Computed values

Task: estimate the HSE result for Al replacing Hf neighboring Sn replacing Hf ($\mathrm{Al_{Hf}}$–$\mathrm{Sn_{Hf}}$) in monoclinic hafnium(IV) oxide (charge 0, spin 1/2, about C1 symmetry, nucleus: O with 3 Hf at 2.03 to 2.16 Å, 2.92 Å from the atom with the most spin) (remark: a lower, rearranged state exists).
Answer: PAW-sphere p spin population of the atom 0.023 electrons

Q: What does HSE give for Ge replacing Al neighboring Hf replacing Al ($\mathrm{Ge_{Al}}$–$\mathrm{Hf_{Al}}$) in aluminium nitride (charge -1, spin 1/2, about Cs symmetry, nucleus: N with 3 Al at 1.86 to 1.89 Å and 1 Hf at 2.11 Å, 2.11 Å from the atom with the most spin, mean of 2 alike)?
A: The PAW-sphere p spin population of the atom is 0.011 electrons.

Task: estimate the HSE result for Cr replacing Al ($\mathrm{Cr_{Al}}$) in α-aluminum(III) oxide (charge +1, spin 1, about C1 symmetry, nucleus: O with 1 Cr at 1.87 Å and 3 Al at 1.88 to 2.01 Å, 1.87 Å from the atom with the most spin).
Answer: PAW-sphere p spin population of the atom 0.004 electrons

Task: estimate the HSE result for F replacing O neighboring La replacing Hf ($\mathrm{F_{O}}$–$\mathrm{La_{Hf}}$) in ordered Hf$_{0.5}$Zr$_{0.5}$O$_2$ [#7] (polar orthorhombic phase, Hf and Zr in alternate (001) planes, charge +1, spin 1/2, on the O site with 1 Hf and 2 Zr at a mean 2.11 Å, about C1 symmetry, nucleus: O with 1 O at 2.07 Å, 1 Hf at 2.10 Å, 1 Zr at 2.11 Å and 1 La at 2.32 Å, with the most spin) (remark: a lower, rearranged state exists).
Answer: PAW-sphere p spin population of the atom 0.450 electrons

Q: What does HSE give for Sc replacing Mg neighboring a Mg vacancy ($\mathrm{Sc_{Mg}}$–$\mathrm{V_{Mg}}$) in magnesium monoxide (charge 0, spin 1/2, about Cs symmetry, nucleus: O with 5 Mg at 2.14 to 2.22 Å, with the most spin) (remark: HSE06, which gave the structure, may spread the hole too far)?
A: The PAW-sphere p spin population of the atom is 0.620 electrons.

Q: What does HSE give for N replacing O neighboring an interstitial H atom ($\mathrm{N_{O}}$–$\mathrm{H_{i}}$) in C-type yttrium sesquioxide (charge -1, spin 1/2, about C1 symmetry, nucleus: O with 4 Y at 2.22 to 2.29 Å, 2.25 Å from the atom with the most spin) (remark: this charge is never the stable one)?
A: The PAW-sphere p spin population of the atom is 0.012 electrons.

Task: estimate the HSE result for C replacing O neighboring Ti replacing Zr ($\mathrm{C_{O}}$–$\mathrm{Ti_{Zr}}$) in monoclinic zirconium(IV) oxide [#14] (charge +1, spin 1/2, on the O site with 3 Zr at a mean 2.09 Å, about C1 symmetry, nucleus: O with 2 Zr at 2.01 to 2.03 Å and 1 Ti at 2.28 Å, 2.61 Å from the atom with the most spin) (remark: this charge is never the stable one).
Answer: PAW-sphere p spin population of the atom 0.022 electrons